{"formula": "Ti₃Nb₃Ge₄", "sg": "No. 5", "case": "Sn_Ge center (site 2 of 3), 1/12 substitution", "xc": "HISS", "density of states within about 0.4 eV of the Fermi energy [states/eV per atom]": 0.288}
{"formula": "Ta₄W₂Mo₃", "sg": "No. 164", "case": "Ti_Mo center (8-fold site), 1/12 substitution", "xc": "DFT-r2SCAN", "density of states within about 0.4 eV of the Fermi energy [states/eV per atom]": 0.668}
{"formula": "C49 ZrSi₂", "case": "Fe_Si center (next to 2 Si and 6 Zr), 1/36 substitution", "xc": "rMS-RPBEl", "density of states within about 0.4 eV of the Fermi energy [states/eV per atom]": 0.235, "electron spin polarization in an energy window around EF [%]": -1.49, "net spin magnetic moment per cell [μB]": 3.283, "maximum spin magnetic moment on a single atom [μB]": 2.657}
{"formula": "L12 TaRh₃", "xc": "DFT-r2SCAN", "density of states within about 0.4 eV of the Fermi energy [states/eV per atom]": 0.559}
{"formula": "Zn₄Ga", "sg": "No. 12", "xc": "DFT-HSE06", "density of states within about 0.4 eV of the Fermi energy [states/eV per atom]": 0.254}
{"formula": "Zr6RhBi2", "sg": "P-62m", "xc": "DFT-r2SCAN", "density of states within about 0.4 eV of the Fermi energy [states/eV per atom]": 0.765}
{"formula": "Ti₆PtAu", "sg": "No. 200", "case": "Cu_Au center, 1/4 substitution", "xc": "DFT-HSE06", "density of states within about 0.4 eV of the Fermi energy [states/eV per atom]": 0.774}
{"formula": "Ta15MoSi8", "sg": "Imm2", "xc": "HSE12s", "density of states within about 0.4 eV of the Fermi energy [states/eV per atom]": 0.465}
{"formula": "ScNbC2", "sg": "P63/mmc", "case": "W substituting for Sc, 1 in 8", "xc": "BLYP", "density of states within about 0.4 eV of the Fermi energy [states/eV per atom]": 0.363}
{"formula": "YPtAs", "sg": "No. 194", "case": "Asᵢ⁰ center, 36-atom simulation cell", "xc": "MGGAC", "density of states within about 0.4 eV of the Fermi energy [states/eV per atom]": 0.225}
{"formula": "La2Co2Si", "sg": "R-3m", "case": "neutral La interstitial, 35-atom cell", "xc": "HISS", "density of states within about 0.4 eV of the Fermi energy [states/eV per atom]": 0.661}
{"formula": "Ta2NbO6", "sg": "P42/mnm", "xc": "DFT-r2SCAN", "density of states within about 0.4 eV of the Fermi energy [states/eV per atom]": 0.286}
{"formula": "V₄MoSn", "sg": "No. 38", "xc": "DFT-r2SCAN", "density of states within about 0.4 eV of the Fermi energy [states/eV per atom]": 0.861, "mixing energy relative to Mo₅Sn and V₅Sn in the Cmmm structure [meV per atom]": -58.82}
{"formula": "IrPt23Ag8", "sg": "P4/mmm", "xc": "r2SCAN+SOC", "density of states within about 0.4 eV of the Fermi energy [states/eV per atom]": 0.850}
{"formula": "Sr2Rh4AgSn3", "sg": "P-4m2", "case": "neutral Sn-on-Rh antisite (site 1 of 3), 30-atom cell", "xc": "DFT-PBEsol", "density of states within about 0.4 eV of the Fermi energy [states/eV per atom]": 0.542}
{"formula": "Y10Sn3As3", "sg": "P-62m", "case": "neutral H interstitial, 32-atom cell", "xc": "DFT-HSE06", "density of states within about 0.4 eV of the Fermi energy [states/eV per atom]": 0.538}
{"formula": "HfNbTe₄", "sg": "No. 164", "case": "Hf_Nb⁰ center, 24-atom simulation cell", "xc": "HSE06+D3(BJ)", "density of states within about 0.4 eV of the Fermi energy [states/eV per atom]": 0.366}
{"formula": "Pt2Ni3", "sg": "I4/mmm", "case": "Cu substituting for Pt, 1 in 10", "xc": "DFT-HSE06", "remark": "doubtful: the cells may be in different spin or electronic states, so their differences needn't come from the stated change", "density of states within about 0.4 eV of the Fermi energy [states/eV per atom]": 0.346, "electron spin polarization in an energy window around EF [%]": -23.43, "net spin magnetic moment per cell [μB]": 16.45, "maximum spin magnetic moment on a single atom [μB]": 1.231}
{"formula": "Zr₂TaGe₂", "sg": "No. 127", "case": "V_Zr⁰ center, 40-atom simulation cell", "xc": "DFT-PBEsol", "density of states within about 0.4 eV of the Fermi energy [states/eV per atom]": 0.542}
{"formula": "Ta₃Mo", "sg": "No. 51", "case": "V_Ta⁰ center (site 1 of 3), 32-atom simulation cell", "xc": "DFT-HSE06", "density of states within about 0.4 eV of the Fermi energy [states/eV per atom]": 0.831}
{"formula": "Ba₈ZnGa₂", "sg": "No. 2", "case": "Gaᵢ⁰ center, 33-atom simulation cell", "xc": "DFT-PBEsol", "density of states within about 0.4 eV of the Fermi energy [states/eV per atom]": 1.004}
{"formula": "Nb3Se", "sg": "Pm-3n", "xc": "DFT (LDA)", "density of states within about 0.4 eV of the Fermi energy [states/eV per atom]": 0.577}
{"formula": "cubic perovskite BaMoO₃", "case": "K_Ba center, 1/8 substitution", "xc": "DFT-r2SCAN", "remark": "doubtful", "density of states within about 0.4 eV of the Fermi energy [states/eV per atom]": 0.364}
{"formula": "Au₇Al₅", "sg": "No. 12", "xc": "MS-B86bl", "density of states within about 0.4 eV of the Fermi energy [states/eV per atom]": 0.272}
{"formula": "Ge₁₅C", "sg": "No. 1", "case": "Fᵢ⁰ center, 32-atom simulation cell", "xc": "HISS", "density of states within about 0.4 eV of the Fermi energy [states/eV per atom]": 0.121}
{"formula": "Be₂Hf", "sg": "No. 65", "xc": "DFT-PBEsol", "density of states within about 0.4 eV of the Fermi energy [states/eV per atom]": 0.585}
{"formula": "ordered Hf₁.₅Zr₀.₅Mn", "sg": "No. 123", "case": "V_Hf⁰ center (4-fold site), 24-atom simulation cell", "xc": "DFT-r2SCAN", "density of states within about 0.4 eV of the Fermi energy [states/eV per atom]": 0.900, "electron spin polarization in an energy window around EF [%]": -6.03, "net spin magnetic moment per cell [μB]": 21.07, "maximum spin magnetic moment on a single atom [μB]": 3.226}
{"formula": "MnVB₆", "sg": "No. 8", "xc": "DFT (LDA)", "density of states within about 0.4 eV of the Fermi energy [states/eV per atom]": 0.337, "electron spin polarization in an energy window around EF [%]": 7.03, "maximum spin magnetic moment on a single atom [μB]": 0.783}
{"formula": "TiSi₂", "sg": "No. 153", "case": "Zn_Si center, 1/18 substitution", "xc": "r2SCAN+SOC", "density of states within about 0.4 eV of the Fermi energy [states/eV per atom]": 0.461}
{"formula": "HfTaNi₆", "sg": "No. 187", "case": "Pt_Ni center (site 1 of 2), 1/18 substitution", "xc": "DFT-PBEsol", "density of states within about 0.4 eV of the Fermi energy [states/eV per atom]": 0.460}
{"formula": "WCo", "sg": "No. 194", "xc": "DFT-PBEsol", "density of states within about 0.4 eV of the Fermi energy [states/eV per atom]": 0.926}
{"formula": "TiCu₂Al", "sg": "No. 225", "case": "Ta_Cu center, 1/16 substitution", "xc": "DFT-PBEsol", "density of states within about 0.4 eV of the Fermi energy [states/eV per atom]": 0.504}